Simulation summary

Formula & Space group & System & Functional & Remark & Formation energy [eV] \\
\hline
PdPt6Ca3B2 & C2/m & neutral Ca vacancy (V_Ca) (20-fold site), 36-atom supercell, elemental reference states & DFT (PBEsol) & - & 3.20 \\
Mo4S7Te & P3m1 & neutral S vacancy (V_S) (site 1 of 7), 36-atom supercell, elemental reference states & rVV10 & - & 3.15 \\
Sn4BaSb2 & R-3m & neutral Sn vacancy (V_Sn) (10-fold site), 28-atom supercell, elemental reference states & HSE06 hybrid DFT & doubtful: it includes the strain energy of another functional's geometry & -0.52 \\
AuMg7 & Fm-3m & neutral Au antisite on the Mg site (Au_Mg) (next to 2 Au and 10 Mg), 64-atom simulation cell, Au-rich chemical potentials & r2SCAN+D3(BJ)-ATM & - & -1.24 \\
Al2Pt4ScY & P-6m2 & neutral Al vacancy (V_Al), 32-atom supercell, elemental reference states & r2SCAN+SOC & doubtful: it includes the strain energy of another functional's geometry & 3.05 \\
Sn3Si5 & P-4m2 & neutral Si vacancy (V_Si) (next to 2 Si and 2 Sn), 32-atom simulation cell, Sn-rich chemical potentials & HSE06 hybrid DFT & doubtful: it includes the strain energy of another functional's geometry & 2.99 \\
Y2Ga3Al3 & Pmmm & neutral Y vacancy, 32-atom cell, from the pure elements & PET-OMAD-S (machine-learned potential) & - & 2.77 \\
Sn4Ru4Sr3 & I-42m & neutral Ru vacancy (V_Ru), 33-atom supercell, elemental reference states & r2SCAN meta-GGA & - & 0.81 \\